Simulation summary

At the r2SCAN+rVV10 level, monoclinic PtSe₄ (P2₁/c, monoclinic) shows a spin polarisation of the current, negative for the minority spin of 0.00 %, a root-mean-square Fermi velocity of 3.35 10⁵ m/s, a lowest plasma frequency of any direction of 1.39 eV, a resistivity times mean free path of 66.3 10⁻¹⁶ Ω m², a resistivity times mean free path, along the best axis of 59.5 10⁻¹⁶ Ω m² and a resistivity times mean free path, along the worst axis of 82.3 10⁻¹⁶ Ω m².
According to DFT (r2SCAN), moncheite (PtTe₂) has a spin polarisation of the current, negative for the minority spin of 0.00 %, a lowest plasma frequency of any direction of 4.12 eV, a highest plasma frequency of any direction of 4.41 eV, a resistivity times mean free path of 18.7 10⁻¹⁶ Ω m², a resistivity times mean free path, along the best axis of 18.6 10⁻¹⁶ Ω m² and a resistivity times mean free path, along the worst axis of 19.1 10⁻¹⁶ Ω m².
According to DFT (r2SCAN), trigonal Ta₄Be₂C₅ (P3̄m1, trigonal) has a spin polarisation of the current, negative for the minority spin of 0.00 %, a lowest plasma frequency of any direction of 1.80 eV, a highest plasma frequency of any direction of 5.59 eV, a resistivity times mean free path of 15.3 10⁻¹⁶ Ω m², a resistivity times mean free path, along the best axis of 11.0 10⁻¹⁶ Ω m² and a resistivity times mean free path, along the worst axis of 66.0 10⁻¹⁶ Ω m².
According to DFT (r2SCAN), tetragonal CsNiCuP₂ (P4/nmm, tetragonal) has a spin polarisation of the current, negative for the minority spin of 0.00 %, a lowest plasma frequency of any direction of 0.38 eV, a highest plasma frequency of any direction of 5.32 eV, a resistivity times mean free path of 14.7 10⁻¹⁶ Ω m², a resistivity times mean free path, along the best axis of 9.8 10⁻¹⁶ Ω m² and a root-mean-square Fermi velocity of 5.35 10⁵ m/s.